Calculated properties

the reaction Cu(CH3CH(CH3)NC(CH3)NC(CH3)CH3)* → Cu* + CH3CH(CH3)NC(CH3)NC(CH3)CH3* on Cu(111) by RPBE//rev-vdW-DF2 (remark: this method puts whole depositions too far uphill) -> energy change of the surface reaction, each species adsorbed on its own 1.87 eV
zincblende GeSi, Ca_Si, ordered model, charge -2, Ca relaxed off the site by GGA-PBEsol (remark: from a small supercell, whose images affect the defect strongly; rough, as an atom is too loosely held to be harmonic) -> longitudinal force constant between Ca and each of the 3 nearest Ge atoms neighboring it or its starting site 4.2 eV/Å², stretching constant k(Ca–Ge) for the 4th nearest Ge among atoms neighboring Ca or its starting site 4.1 eV/Å², longitudinal force constant between Ca and each of the 3 nearest Si atoms neighboring it or its starting site 1.1 eV/Å²
amorphous InGaZnO4 of low density (5.24 g/cm³), O atom (of a hydroxyl; neighbours Zn at 2.01 Å (which has 4 O), Zn at 2.06 Å (5 O), In at 2.45 Å (6 O); H at 0.975 Å; 0.98 Å from the defect) at interstitial H (charge -1; as a hydroxyl; nearest metals Ga at 2.4 Å, Zn at 2.5 Å, Zn at 2.5 Å, In at 2.6 Å and In at 3.1 Å) by r²SCAN (remark: such values missed their lab check; a learned potential made the glass; metals trap two of the electrons, and in HSE06 such forms are almost never as stable as charge +1; includes a lasting rearrangement of the glass) -> ¹⁷O quadrupolar coupling constant C_Q -6.03 MHz, electric field gradient asymmetry parameter 0.01
amorphous oxide of Ga and Zn in the atomic ratio 5:1, 12 Zn atoms, defect-free, quenched sample 1 by HSE06 on r2SCAN geometries (remark: such values missed their lab check; a learned potential made the glass) -> mean abs(C_Q) of Zn-67 over all sites 21.8 MHz, magnitude of the ⁶⁷Zn quadrupole coupling constant C_Q averaged over the 7 atoms with 4 O nearest neighbors 24.3 MHz, magnitude of the ⁶⁷Zn quadrupole coupling constant C_Q averaged over the 5 atoms with 5 O nearest neighbors 18.4 MHz
clean Mo(110), reaction Ta(NMe2)5 → TaC8H24N4* + C2H6N* (Ta(NMe2)5 = pentakis(dimethylamido)tantalum), 1.12 nm² cell, gas at 10 Pa by transition-state theory on rev-vdW-DF2//r2SCAN+rVV10 (remark: this method missed its lab check on sticking probabilities; the adsorbed molecule has a nearly broken bond; the saddle may be that of another motion; with estimated vibrations) -> log10 of the first-order rate constant for reaction of the adsorbed species, in s⁻¹, at 250 °C 3.0
reaction Ru(dmpd)* + O* → Ru(CH3C(CH)CHC(CH2)CH3)* + OH* on Ru(0001), dmpd: 2,4-dimethylpentadienyl by harmonic transition-state theory on rev-vdW-DF2 (remark: this method missed its lab check on barriers) -> log10 of the forward rate coefficient in s⁻¹ per surface site at 200 °C, for unit coverages of the reactants -5.3, log10 of the forward rate coefficient in s⁻¹ per surface site at 300 °C, for unit coverages of the reactants -2.0, log10 of the forward rate coefficient in s⁻¹ per surface site at 400 °C, for unit coverages of the reactants 0.4, log10(k_rev/s⁻¹) at 300 °C, per site at unit coverages 0.5
reaction FeF2(g) + e⁻ → FeF⁺(g) + F(g) + 2e⁻ by PBE0-D3(BJ)//ωB97X-D3(BJ) (remark: not checked against measurements) -> 0 K thermochemical threshold energy 13.84 eV
electron-induced breakup of a free Cu(PH3) molecule into atomic copper, the PH3⁺ cation and 2 outgoing electrons by B2GP-PLYP-D3(BJ)//ωB97X-D3(BJ) (remark: not checked against measurements) -> 0 K thermochemical threshold energy 10.18 eV
the reaction COOH* → CO2* + H* on Al/Rh-terminated RhAl(110) by harmonic transition-state theory on optB88-vdW//rev-vdW-DF2 (remark: the same calculation in rev-vdW-DF2 missed its lab check on barriers) -> decadic logarithm of the forward rate coefficient in s⁻¹ at 200 °C 3.5, decadic logarithm of the forward rate coefficient in s⁻¹ at 300 °C 5.2, decadic logarithm of the forward rate coefficient in s⁻¹ at 400 °C 6.4, log10(k_rev/s⁻¹) at 300 °C, per site at unit coverages 3.0
OH-terminated amorphous Al2O3 (7.2 OH nm⁻²), reaction O-H* + MoO2Cl2 → O-MoO2Cl* + HCl at a full inhibitor layer of methanethiol (bound by MeSH + OH* → CH3S* + H2O; 4.5 per nm²), 1.11 nm² cell by HSE06-D3(BJ)//r2SCAN+rVV10 (remark: not checked against measurements; one patch of a glass that a learned potential made; the slab has a lower form) -> apparent barrier (transition state vs. separated reactants) 0.23 eV, barrier height measured from the adsorbed state 1.63 eV, energy change of reaction from isolated reactants to adsorbed products -0.64 eV, reaction energy to the fully separated products, referenced to the separated reactants -0.31 eV
zircon-type ZrSiO4, P_Zr by DD-RSH-CAM (remark: this method missed its lab check) -> most positive stable charge state 1 e
trigonal ditantalum nitride (space group P-31m, trigonal), F trapped at a vacancy of N, the lowest of the inequivalent N sites, F next to 4 Ta and 2 N, including the vacancy's formation, F taken from HF with release of H2, removed N referred to the pure element by RPBE on rescaled r2SCAN geometries (remark: not checked against measurements) -> solution energy without ZPE correction 4.77 eV, solution energy including r2SCAN zero-point energy 4.75 eV
gas-phase dissociative ionization e⁻ + ZrCl2(OEt) → ZrCl(OEt)⁺ + Cl + 2 e⁻ by PBE0-D3(BJ)//ωB97X-D3(BJ) (remark: not checked against measurements) -> 0 K thermochemical threshold energy 11.68 eV
w-CoO(0001) with a bridging OH density of 5.7 × 10¹⁴ cm⁻² (Co native oxide model), bis(ethylcyclopentadienyl)ruthenium adsorbed on a full inhibitor layer of butanethiol (bound by BuSH + OH* → C4H9S* + H2O; 5.7 per nm²), less one molecule per cell,, 1.40 nm² cell by r2SCAN+rVV10 -> shortest distance from the molecule's Ru to an inhibitor's H 3.17 Å, h(Ru) of the precursor above the uppermost heavy atom of the unperturbed layer 2.6 Å, net QTAIM (Bader) charge of the adsorbed species 0.01 e
indium interstitial in amorphous Si4O5N2, charge +3, Fermi level at mid-gap, mean over cells' lowest sites by PBEsol on r2SCAN geometries (remark: not checked against measurements; a learned potential made the glass) -> E_sol (ref. bulk In) 5.78 eV, solution energy relative to an isolated In atom 3.06 eV
Al3Lu (space group Pm-3m), Al on Lu's site paired with one Lu vacancy by r²SCAN (remark: not checked against measurements) -> Eb (Lu vacancy and Al on Lu's site, energy cost of separating the pair) 0.03 eV
bare tetragonal SrTiO3(001), SrO-ended, etch step CH3Cl(g) → CH3 (on 1 O and 1 Sr) + Cl (on 2 Sr) (CH3Cl breaking its C-Cl bond), 1.21 nm² cell by r2SCAN+rVV10 -> zero-point correction to the activation barrier from the adsorbed state -0.01 eV, change in zero-point energy from the separated reactants to the transition state 0.02 eV, zero-point energy change upon adsorption prior to reaction 0.03 eV, zero-point vibrational energy correction to the reaction energy, separated reactants to product 0.03 eV
cleavage of the Si–N bond of the silicon nitride cluster model Si(NH2)2F-NH2 by H3PO4 in aqueous solution, 3 further explicit waters, etchant at 1 mol/L, associative path by ωB97M-V/SMD//B3LYP-D4 (remark: this method missed its lab check; in ωB97M-V/SMD it lies below a neighboring minimum, so is no barrier from that side) -> ΔG(TS4) vs. separated reactants (H transfer, 25 °C) -53.3 kJ/mol
gaseous Hf(CH2Ph)(NMe2)3 by PBE0-D3(BJ) -> dipole moment μ 2.14 D, energy of the highest occupied molecular orbital -5.60 eV, calculated HOMO-LUMO separation 5.27 eV, zero-point correction 949.1 kJ/mol, absolute entropy at 298 K (standard state) 655 J/(mol K), harmonic vibrational frequency of the most intense IR band 2974 1/cm
6-atom Au cluster on the Pt(111) surface, unreacted with the surface by GGA-PBEsol (remark: the same calculation in r2SCAN+rVV10 missed its lab check; a larger cell may hold a lower, longer shape) -> energy of the heaped or upright form less the flat-lying form 0.41 eV
wurtzite aluminum nitride, O_N–V_Al center, charge -1, spin 1/2, about C1 symmetry, nucleus: O with 3 Al at 1.81 to 1.82 Å, part of the defect, 3.56 Å from the atom with the most spin by r2SCAN on HSE06 geometries (remark: in a test radical the isotropic part was over 25% off the all-electron value) -> ¹⁷O isotropic hyperfine coupling constant 0.97 MHz, uniaxial hyperfine constant b of the oxygen-17 nucleus (A∥ = a + 2b) -0.24 MHz
monoclinic HfO2 (space group P21/c), interstitial B, in its lowest form at each charge by HSE06 (remark: not checked against measurements) -> ΔV_rel (q = -1, EF = EV) 3.6 Å3, V_rel (q = -1, EF = CBM) 3.5 Å3, slope of defect formation energy vs. (001) biaxial tensile strain, charge state -1, Fermi level at VBM -233 meV/%, dE_f/dε (uniaxial stress ∥ [100], tensile ε > 0, q = -1, EF = E_VBM) -35 meV/%
the (21-33) twin boundary in hcp Zr by GGA-PBEsol (remark: the same calculation in r2SCAN missed its lab check; may depend on the cell's size) -> interfacial energy of the grain boundary 0.603 J/m2
orthorhombic nickel monosilicide (space group Pnma, orthorhombic), randomly placed C atoms on Si sites, 12.0 per 100 lattice sites, or 24% of the Si sites by GGA-PBEsol (remark: many defects may have changed form on relaxing; not fully relaxed) -> rms displacement u_rms of atoms from their lattice sites 0.32 Å, largest principal strain against the perfect crystal at equal volume (in any cell, uncertain by up to 2 points) 2.3 %